Calculated properties

We ran HSE on the (11-20) surface of MgLa2VO6 (R-3) (11.1 Å film) and found that its electron affinity is 2.9 eV.